Computed values

## alpha-cristobalite SiO2 (101) surface carrying 4.9 × 10¹⁴ single silanols/cm², band of the Si-O stretch of OH bonded to Si (mixed with the bend of OH bonded to Si; motion of the slab's own bonds; 3 modes per cell) at the reacting site before the step Hf-O-H* + ZrCl4 → Hf-O-ZrCl3* + HCl (earlier: HfCl4 binds at O-H and loses Cl as HCl, then H2O replaces the grafted group's Cl with OH, releasing HCl (three times)), cell covering 1.6 square nanometres
r2SCAN+rVV10 results
remark: such values missed their lab check in r2SCAN+rVV10
intensity-weighted centroid of the harmonic frequencies: 936 1/cm
harmonic frequency ω of the deuterated analog (D for H): 945 1/cm

## Si(100)-(2×1), with one H on each dimer atom, band of the bend of SiH bonded to three Si (2 modes per cell) at the reacting site after the step Si-H* + HfCp(NMe2)3 → Si-Hf(C5H5)(NMe2)2* + HNMe2, 1.2 nm² cell
DFT-PBEsol results
remark: the product may have lower forms
intensity-weighted centroid of the harmonic frequencies: 593 1/cm

## (0001)-oriented β-Si3N4 with 6.0 NH2 and 6.0 NH surface species per nm², band of the bend of NH bonded to two Si (mixed with the wag of NH2 bonded to Si; torsion of NH2 bonded to Si; the 3rd highest in wavenumber of 3 such; one mode per cell) at the reacting site after the step Mo(CO)6 → Mo(CO)5* + CO, cell covering 1.5 square nanometres
DFT-PBEsol results
remark: such values missed their lab check in r2SCAN+rVV10; the product may have lower forms
harmonic frequency: 722 1/cm

## OH-covered monoclinic HfO2(-111) (2.3 terminal OH nm⁻², 2.3 bridging OH nm⁻²), band of the symmetric Si-C stretch of CH3 bonded to Si (one mode per cell) at the reacting site after the step O-H* + SiMe3(NMe2) → O-SiMe3* + HNMe2, cell covering 1.3 square nanometres
rev-vdW-DF2 results
remark: such values missed their lab check in r2SCAN+rVV10; the product may have lower forms
harmonic frequency: 601 1/cm

## 4H-SiC, titanium-hydrogen pair (Ti_Si–H_i), 4H polytype, charge -1, Cs symmetry, local vibrational mode: the highest of 3, mainly a stretch of Ti-H
RPBE at r2SCAN's lattice results
harmonic vibrational frequency: 1677 1/cm